Computed values

formula & space group & case & theory & remark & result \\
\hline
C11b MoSi2 (112)[1-10] symmetric tilt GB with Mg on Mo sites & - & solute coverage of 1.22 nm⁻² & RPBE & not checked against measurements & ΔE_seg, most stable site, referenced to the like site in bulk MoSi2 (negative for binding) -1.31 eV \\
a-InGaZnO4 cooled at a rate of 270 × 10¹² K/s & - & O atom (neighbours Ga at 1.82 Å (which has 4 O), In at 2.02 Å (6 O), Zn at 2.06 Å (5 O)), pristine, quenched model 3, 1 eV broadening, energies calibrated against the measured ZnO peak & r²SCAN with half a core hole & not checked against measurements; a learned potential made the glass & O K-edge XAS peak cross-section (1st of 4 peaks) 0.86 Mb; O K-edge absorption cross section at the 2nd of 4 peaks 0.99 Mb; absolute height of the 3rd of 4 oxygen K-edge absorption peaks 0.85 Mb; maximum cross-section of the 4th of 4 peaks in the O K-edge absorption spectrum 0.46 Mb \\
monoclinic HfO2 & P21/c & point defect Fe_Hf, charge -2, spin 2, about C1 symmetry, nucleus: O with 3 Hf at 2.11 to 2.19 Å and 1 Fe at 2.23 Å, 2.23 Å from the atom with the most spin, mean of 2 alike & hybrid DFT (HSE06) & - & ¹⁷O HFC principal value Aii (lowest in magnitude) -5.57 MHz; principal component of A(¹⁷O) with the second-largest magnitude -6.06 MHz; largest-magnitude principal value of the ¹⁷O hyperfine tensor -9.87 MHz; core spin-polarisation contribution to A_iso(¹⁷O) 0.60 MHz \\
SiO2(101) (α-cristobalite, 4.9 single Si-OH/nm²) & - & ordered monolayer of the silanetriol C7H10O3Si (O-H* + R-Si(OH)3 → O-Si(OH)2R* + H2O, R = benzyl) & BEEF-vdW on rev-vdW-DF2 geometries & not checked against measurements; the silanes aren't cross-linked; a small difference, which magnifies errors & differential reaction energy per molecule from 2.45 to 4.90 molecules/nm² (negative = favorable) 0.0 eV \\
aqueous cleavage of the Si-N bond of Si(OH)3-NHSiH3 (a cluster model of silicon nitride) by water (helped by acetic acid) & - & with 3 extra explicit water molecules and 1 M etchant, via an associative route & r²SCAN-D4/SMD//B3LYP-D4 & this method missed its lab check & G(reactant complex) − G(separated reactants) at 25 °C 5.3 kJ mol⁻¹; Gibbs free energy of the first transition state (Si-O bond formation) relative to the separated reactants at 25 °C 40.6 kJ mol⁻¹; Gibbs free energy at 25 °C of adduct intermediate Int1 referenced to the infinitely separated reactants 18.7 kJ mol⁻¹; ΔG of the second intermediate vs. separated reactants (adduct, 25 °C) 16.1 kJ mol⁻¹; ΔG(separated reactants → Si-N cleavage TS3) at 25 °C 21.0 kJ mol⁻¹; Gibbs free energy of the product complex relative to the separated reactants at 25 °C -35.4 kJ mol⁻¹ \\
gas-phase dissociative electron attachment e⁻ + Ti(NMe2) → Ti + NMe2⁻ & - & - & PBE0-D3(BJ)//ωB97X-D3(BJ) & not checked against measurements; a ground state's spin is unsure & thermochemical onset at 0 K 2.70 eV \\
amorphous In-Ga-Zn oxide (In:Ga:Zn = 2:1:1) & - & O atom (bonded to 1 In, 1 Ga and 1 Zn; 3.17 Å from the defect) at an O vacancy (charge +2; the missing O was bonded to 2 In and 2 Zn; nearest metals Zn at 2.2 Å, Zn at 2.4 Å, In at 2.5 Å, In at 2.7 Å and Ga at 2.9 Å) & DFT (r2SCAN) & such values missed their lab check; a learned potential made the glass; includes a lasting rearrangement of the glass & C_Q (e²qQ/h) of ¹⁷O 5.95 MHz; η (EFG) 0.58 \\
gaseous WO2 & - & - & ωB97M-V//PBE0-D3(BJ) & spin-contaminated & energy of the triplet relative to the broken-symmetry singlet 20.7 kJ/mol \\
a-InGaZnO (In:Ga:Zn = 4:2:3) & - & O atom (neighbours Ga at 1.90 Å (which has 3 O), In at 2.07 Å (5 O), In at 2.33 Å (6 O), In at 2.40 Å (5 O); 2.42 Å from the defect) at an O vacancy (charge 0; the missing O was bonded to 2 In and 1 Ga; nearest metals Ga at 1.6 Å, In at 1.8 Å, In at 1.9 Å, In at 3.1 Å and Ga at 3.3 Å) & LAK on r²SCAN geometries & such values missed their lab check; a learned potential made the glass & C_Q (e²qQ/h) of ¹⁷O 3.62 MHz; η (EFG) 0.83 \\
amorphous In-Zn mixed oxide with a molar In-to-Zn ratio of 1:5 & - & In atom (neighbours O at 2.04, 2.08, 2.12, 2.13 and 2.20 Å; nearest metal Zn at 2.86 Å), undefected host, quenched structure no. 2 & r²SCAN ΔSCF & not checked against measurements; a learned potential made the glass & indium 3d core-level binding energy minus its mean value in the film without defects -0.56 eV \\
tantalum adatom on the silicon/tantalum-terminated (11-20) face of C40-type TaSi2 & - & unreconstructed surface, lowest-energy termination & DFT (r2SCAN) & not checked against measurements; uses lower magnetic states in which it wasn't relaxed; this ideal face wouldn't be stable in equilibrium & effective formation energy (stoichiometric bulk reference, 300 °C) 1.03 eV \\
otherwise clean Si(001)-2×1 & - & band of the bend of SiH bonded to three Si (2 modes per cell) at the reacting site before the step Cl* + H* → HCl(g) (at the two atoms of one dimer (Si-Cl and Si-H)), 2.4 nm² cell & rev-vdW-DF2 & not checked against measurements & integrated IR absorption intensity per cell, polarised along the surface normal 0.5 km/mol \\
initially clean Pd(110) after adsorption of 1.2 Cl atoms per nm² & - & surface unit cell of 0.86 nm² & RPBE//r²SCAN+rVV10 & its electronic state is in doubt; r2SCAN+rVV10 missed its lab check on level shifts; r2SCAN+rVV10's magnetism here may be an artefact & work function 4.92 eV; shift in work function (ΔΦ) caused by the surface modification 0.36 eV \\
clean Si(001)-(2×1) surface with As as the topmost atomic layer & - & reaction Al (adatom) + As (top layer) → Al (top layer) + As (adatom) (an adatom's exchange into the top layer), surface cell area 2.36 nm² & r²SCAN+rVV10 & - & ZPE correction to the barrier 0.00 eV; zero-point vibrational contribution to the energy of reaction 0.00 eV \\
α-As2Se3 & - & point defect F_i, Δμi = 0 for all elements, relative to the elemental phases & r²SCAN+rVV10 with HSE06 band edges & a lower state may be missing; not checked against measurements & defect formation energy E^f for a mid-gap Fermi level -2.06 eV; equilibrium charge state for a mid-gap Fermi level -1 e \\
CuAl2 intermetallic & I4/mcm & point defect N_i, N2 partial pressure of 1 bar, provided no compound precipitates & RPBE on rescaled r²SCAN geometries & not checked against measurements; beyond the dilute limit, so only a formal value & log10 of the equilibrium concentration of dissolved N in atoms per host atom at 100 °C 5.6; log10 of the equilibrium concentration of dissolved N in atoms per host atom at 400 °C 0.9; log10 of the equilibrium concentration of dissolved N in atoms per host atom at 800 °C -1.3 \\
RuO4 adsorbed on the Ru (0001) facet & - & - & detailed balance with unit sticking on rev-vdW-DF2 & this method missed its lab check on binding energies; some starts fell apart, so it may be short-lived & log10 of the rate constant for desorption in s⁻¹ at 200 °C -33.4; log10 of the rate constant for desorption in s⁻¹ at 300 °C -24.8; log10 of the rate constant for desorption in s⁻¹ at 400 °C -18.8 \\
surface-bound Br atom on Si-terminated Mo3Si(110) & - & - & rev-vdW-DF2 & this method missed its lab check on binding energies & Gibbs adsorption energy within the harmonic approximation at 200 °C and 10 Pa -1.97 eV; Gibbs adsorption energy within the harmonic approximation at 300 °C and 10 Pa -1.76 eV; Gibbs adsorption energy within the harmonic approximation at 400 °C and 10 Pa -1.56 eV \\
a-InGaZnO (In:Ga:Zn = 1:3:6) & - & O atom (bonded to 1 In, 1 Ga and 1 Zn; 3.07 Å from the defect) at an O vacancy holding two H (charge +2; as one H on metal and a hydroxyl; the missing O was bonded to 1 In, 1 Ga and 2 Zn; nearest metals Ga at 1.9 Å, Zn at 2.0 Å, Zn at 2.2 Å, In at 3.1 Å and Ga at 3.5 Å) & DFT (r2SCAN) & such values missed their lab check; a learned potential made the glass & C_Q (e²qQ/h) of ¹⁷O 4.42 MHz; η (EFG) 0.66 \\
gaseous TeO2⁺ & - & doublet, cation of: tellurium dioxide & ωB97X-D3(BJ) & - & smallest tellurium–oxygen internuclear separation (central atom to ligand) 1.739 angstrom; max. central atom-ligand distance d(Te-O) 1.898 angstrom; O–Te–O angle 101 ° \\
InAs & F-43m & shifted antiphase boundary on (110), after sliding sideways from the ideal structure, repeated every 30 Å & HSE06 on r²SCAN geometries & not checked against measurements; a shift away from the gap comes only from the repetition & theoretical band gap reduction 0.065 eV; valence band maximum relative to that of the perfect crystal 0.135 eV; conduction band minimum relative to that of the pristine bulk 0.070 eV \\
bare (0001) face of alpha-phase Al2O3 & - & ligand transfer O* + NbCl5 → O-NbCl4* + Cl*, which hands Cl to a top Al atom (originally bonded to 3 O), surface unit cell of 1.37 nm² & r²SCAN+rVV10 & not checked against measurements & energy of adsorption before the reaction step (negative if bound) -3.01 eV; energy of the product relative to the separated reactants -3.52 eV; reaction energy from the separated reactants to the product, at the best site found -4.01 eV \\
a-Si3N4 with an areal density of 4.3 per nm² for NH2 and 4.3 per nm² for NH & - & reaction Ru(chd)(CO)3 → RuC9H8O3(NH2)* (in which the surface's Si-N bond parts, with what it took from the surface in brackets; Ru(chd)(CO)3 = tricarbonyl(1,3-cyclohexadiene)ruthenium) at a full inhibitor layer of acetylacetone (enol) (bound by Hacac + NH2* → C5H7O2* + NH3; 3.4 per nm²), 1.16 nm² periodic slab, gas held at 10 Pa & transition-state theory on ωB97M-V//r²SCAN+rVV10 & not checked against measurements; from a constrained structure, not a true saddle; its edge-sharing tetrahedra may be unusually reactive; one patch of a glass that a learned potential made; the final products' energy is unknown; the slab has a lower form; with estimated vibrations & log10 of the net rate per site in s⁻¹ at 150 °C, for this reaction in the absence of competing ones -49.7; log10 of the net rate per site in s⁻¹ at 250 °C, for this reaction in the absence of competing ones -40.8; log10 of the net rate per site in s⁻¹ at 350 °C, for this reaction in the absence of competing ones -34.7 \\
neutral Si–Ge bond hydrolysis in Si(SiH3)2(OH)–GeH3 (SiGe cluster model) in water & - & direct pathway with no adduct intermediate, in pure water, 3 extra water molecules treated explicitly & ωB97M-V/SMD//B3LYP-D4 & this method missed its lab check; in ωB97M-V/SMD it lies below a neighboring minimum, so is no barrier from that side & free energy of TS1 with respect to the isolated reactants at 25 °C (Si–O bond forming, Si–Ge bond breaking, hydrogen transfer) 74.3 kJ mol⁻¹; relative Gibbs energy of TS2 (hydrogen transfer, 25 °C, separated reactants as zero) 69.8 kJ mol⁻¹ \\